{"compound": "orthorhombic AgMnSnSe₄", "space_group": "Imma", "method": "r²SCAN", "d ln M/d ln V": 0.55, "K [GPa]": 59.4}
{"compound": "TiTa2Ru", "space_group": "I4/mmm", "method": "r²SCAN", "unscreened free-carrier plasma energy ħω_p [eV]": 5.12, "minimum principal-axis bare plasma energy ħω_p,min [eV]": 3.31, "lowest plasmon energy ħω_pl [eV]": 10.16, "percentage of solar radiation absorbed by an opaque slab [%]": 39, "fraction of daylight transmitted by a 10-nm-thick film [%]": 19, "width of the hyperbolic region [eV]": 0.00}
{"compound": "tetragonal CuInV₄S₈", "space_group": "I-4m2", "method": "r²SCAN shifted to the HSE06 gap", "RI (long-wavelength limit)": 3.15, "high-frequency dielectric constant ε_∞": 9.94, "n at 589 nm": 3.06, "long-wavelength refractive-index anisotropy": 0.038, "Δn at 589 nm": 0.831, "direct optical absorption onset E_onset at 1 μm⁻¹ [eV]": 1.63}
{"compound": "monoclinic La₂MgMnO₆", "space_group": "C2/m", "method": "r²SCAN+U", "net magnetization [Bohr magnetons per atom]": 0.00}
{"compound": "ScAuAl2", "space_group": "P4/mmm", "method": "r²SCAN", "mean ε2 over 800–2500 nm (interband only, no Drude term)": 27}
{"compound": "PbO2", "space_group": "Pnma", "method": "GW (G₀W₀@HSE06)", "calculated direct band gap [eV]": 0.80, "quasi-particle pole strength at the valence band top": 0.71, "Z_CBM": 0.77}
{"compound": "monoclinic NaCO₂Br", "space_group": "C2/m", "method": "HSE06", "calculated direct band gap [eV]": 5.38, "bandgap calculated with spin–orbit coupling (SOC) [eV]": 5.21}
{"compound": "monoclinic Mg₂Rh₂In₃", "space_group": "C2/m", "method": "r²SCAN", "NN Rh–In separation [angstrom]": 2.64, "NN Mg–Rh separation [angstrom]": 2.80}
{"compound": "monoclinic LiRaB₃S₆", "space_group": "Cc", "method": "r²SCAN", "average Bader charge of Li [e]": 0.90, "average Bader charge of Ra [e]": 1.59, "average Bader charge of B [e]": 1.78, "average Bader charge of S [e]": -1.30}
{"compound": "rhombohedral ScZr₂Ru₄Al", "space_group": "R-3m", "method": "r²SCAN", "reflectivity at 450 nm [%]": 47, "reflectivity at 550 nm [%]": 48, "reflectivity at 633 nm [%]": 43, "reflectivity at 650 nm [%]": 43}
{"compound": "orthorhombic ordered K₂ZnGe₀.₅Si₀.₅", "space_group": "Amm2", "method": "r²SCAN", "calculated E_gap [eV]": 0.53}
{"compound": "tetragonal Y₂Pt₃Al₄Ge", "space_group": "P-4m2", "method": "r²SCAN", "4d orbital population per Y atom (occupied states)": 2.0, "centroid of the occupied Y 4d PDOS (E_F = 0) [eV]": -2.46, "5d orbital population per Pt atom (occupied states)": 9.1, "centroid of the occupied Pt 5d PDOS (E_F = 0) [eV]": -3.92, "3p orbital population per Al atom (occupied states)": 2.2, "centroid of the occupied Al 3p PDOS (E_F = 0) [eV]": -3.56}
{"compound": "monoclinic LiSrPuO₅", "space_group": "C2/c", "method": "r²SCAN", "net magnetization [Bohr magnetons per atom]": 0.00}
{"compound": "tetragonal WGe₂", "space_group": "I4/mmm", "method": "r²SCAN", "intraband plasma frequency [eV]": 2.91, "rms band velocity at the Fermi level [×10⁵ m/s]": 5.21, "resistivity–mean free path product (ρλ) [×10⁻¹⁶ Ω m²]": 35.9, "min. plasma freq. [eV]": 2.64, "ħω_p (max) [eV]": 3.39, "product of bulk resistivity and mean free path (ρ_0λ) along the optimal axis [×10⁻¹⁶ Ω m²]": 28.4}
{"compound": "YMg2Ag", "space_group": "Cmcm", "method": "r²SCAN", "intraband plasma frequency [eV]": 4.00, "rms band velocity at the Fermi level [×10⁵ m/s]": 4.90, "resistivity–mean free path product (ρλ) [×10⁻¹⁶ Ω m²]": 16.6, "min. plasma freq. [eV]": 3.29, "ħω_p (max) [eV]": 4.96, "product of bulk resistivity and mean free path (ρ_0λ) along the optimal axis [×10⁻¹⁶ Ω m²]": 11.2}
{"compound": "orthorhombic BaSn₅", "space_group": "Immm", "method": "r²SCAN", "reflectivity at 450 nm [%]": 71, "reflectivity at 550 nm [%]": 71, "reflectivity at 633 nm [%]": 71, "reflectivity at 650 nm [%]": 71}